Calculations on NbMoS4 [Cm] with r2SCAN+rVV10+SOC (remark: doubtful: it includes the strain energy of another functional's geometry) yield a formation energy from the elements of -1.2 eV/atom.
Calculations on CsGa$_{7}$ [R-3m, rhombohedral] (+2% strain along [0001], no Poisson relaxation) with r2SCAN yield a ⟨d$_{NN}$⟩ of 2.744 Å, a shortest center-to-vertex distance in the Cs coordination polyhedron of 3.845 Å and a maximum distance from Cs to its first-shell neighbors of 4.387 Å.
With LDA, we obtain for NaBiF4 [R-3m] a formation energy from the elements of -2.7 eV/atom.
With PBEsol, we obtain for Cs$_{2}$Pb$_{2}$F$_{3}$Br$_{3}$ [Pmm2, orthorhombic] a hole conductivity effective mass (directional harmonic mean) of 0.885 m0.
Calculations on LiBiO$_{3}$ [R-3c, rhombohedral] ((0001) plane strained biaxially by +2%, remaining dimensions unchanged) with PBE yield a ⟨d$_{NN}$⟩ of 2.018 Å, a shortest center-to-vertex distance in the Bi coordination polyhedron of 2.160 Å and a maximum distance from Bi to its first-shell neighbors of 2.160 Å.
With PBE+U, we obtain for KSrCoO$_{3}$ [Cmce, orthorhombic] a theoretical E$_{CBM}$ − E$_{VBM}$ over the mesh k-points only (may exceed the true E$_{g}$, taken as 0 if below 0.1 eV) of 1.75 eV.
Calculations on Ru$_{4}$C$_{3}$Si [R3, rhombohedral] with r2SCAN yield a density of 8.176 g/cc, a ⟨d$_{NN}$⟩ of 2.012 Å, an a of 6.163 Å, a unit-cell parameter c of 8.677 Å and a mean distance between the carbon site and the 13 closest atoms of 2.739 Å.
With PBE, we obtain for otavite (CdCO3) [R-3c] (-3.6% biaxial strain in the (10-10) plane, other dimensions held) a static dielectric constant κ of 12.
Calculations on SnSi$_{2}$O$_{6}$ [C222, orthorhombic] with SevenNet-l3i5+D3(BJ) (machine-learned potential) yield a formation energy from the elements of -2.3 eV/atom.
Calculations on Sr$_{3}$TiRuO$_{7}$ [I4mm, tetragonal] ((110) plane strained biaxially by -4.5%, remaining dimensions unchanged) with SevenNet-l3i5 (machine-learned potential) yield a total energy per atom referenced to zero strain of 61.86 meV/atom and a mean biaxial stress (tension positive) of -18.72 GPa.
Calculations on 2H-Au (-1.6% (11-20) biaxial strain) with r2SCAN yield an electronic DOS in a window of about ±0.2 eV centered on the Fermi energy of 0.300 states/eV per atom and an average electron speed at the Fermi level of 12.89 10⁵ m/s.
Calculations on ordered W$_{0.5}$Mo$_{0.5}$O$_{3}$ [P4mm, tetragonal] (+0.75% (001) biaxial strain) with PBE yield a total energy per atom referenced to zero strain of 1.843 meV/atom and a mean biaxial stress (tension positive) of 2.895 GPa.
With MACE-MPA-0+D3(BJ) (machine-learned potential), we obtain for RbKCu$_{2}$O$_{4}$ [Amm2, orthorhombic] (-0.8% (001) biaxial strain) (remark: doubtful: it relaxed to a cell whose proportions differ from the given one's by over 8%) a total energy per atom referenced to zero strain of 0.673 meV/atom and a mean biaxial stress (tension positive) of -0.754 GPa.
With PBE, we obtain for CuPt-type GaAs$_{0.5}$Sb$_{0.5}$ (external pressure of 6 GPa) an a of 4.110 Å, a unit-cell parameter c of 20.17 Å, a density of 5.674 g/cc, a ⟨d$_{NN}$⟩ of 2.475 Å, a shortest center-to-vertex distance in the Ga coordination polyhedron of 2.429 Å and a maximum distance from Ga to its first-shell neighbors of 2.603 Å.
Calculations on TaTiSi$_{2}$ [Cmmm, orthorhombic] (-1% (001) biaxial strain) with PBEsol yield an a of 3.503 Å, a b of 4.448 Å, a unit-cell parameter c of 7.572 Å, a density of 8.022 g/cc, a ⟨d$_{NN}$⟩ of 2.561 Å and a shortest center-to-vertex distance in the Ti coordination polyhedron of 2.542 Å.
Calculations on AgPt$_{2}$YO$_{4}$ [I4/mmm, tetragonal] with MACE-MPA-0 (machine-learned potential) yield a formation energy from the elements of -1.2 eV/atom.